{"formula": "Ge2As2S7", "sg": "P21/c", "xc": "r²SCAN", "density [g/cm³]": 2.73, "energy above competing phases [meV/atom]": 2, "cohesive energy [eV/atom]": 3.40}
{"formula": "monoclinic Cr3Fe2Bi3Pb4O16", "sg": "Cm, monoclinic", "xc": "r2SCAN+U", "density [g/cm³]": 7.91, "energy above competing phases [meV/atom]": 91}
{"formula": "Tl2AlGe3SiBO12", "sg": "I-4", "xc": "r²SCAN", "density [g/cm³]": 5.01, "energy above competing phases [meV/atom]": 31, "cohesive energy [eV/atom]": 5.35}
{"formula": "cubic BiAs", "sg": "Fm-3m, cubic", "xc": "r2SCAN+rVV10", "density [g/cm³]": 8.90, "energy above competing phases [meV/atom]": 51, "cohesive energy [eV/atom]": 2.80, "states at Fermi level [per eV per atom]": 0.04}
{"formula": "MgSi3P2", "sg": "I-4m2", "xc": "r²SCAN", "density [g/cm³]": 2.28, "energy above competing phases [meV/atom]": 84, "cohesive energy [eV/atom]": 4.02}
{"formula": "CsRb2TlRe4Te10", "sg": "R3", "xc": "r2SCAN+rVV10", "density [g/cm³]": 6.41, "energy above competing phases [meV/atom]": 29, "cohesive energy [eV/atom]": 3.90}
{"formula": "CeCmO4", "sg": "P4/nmm", "xc": "r²SCAN", "density [g/cm³]": 9.38, "energy above competing phases [meV/atom]": 6, "cohesive energy [eV/atom]": 6.55, "states at Fermi level [per eV per atom]": 0.26}
{"formula": "rhombohedral SnAl4GeSb4", "sg": "R3m, rhombohedral", "xc": "r2SCAN+rVV10", "density [g/cm³]": 4.48, "energy above competing phases [meV/atom]": 32, "cohesive energy [eV/atom]": 3.53}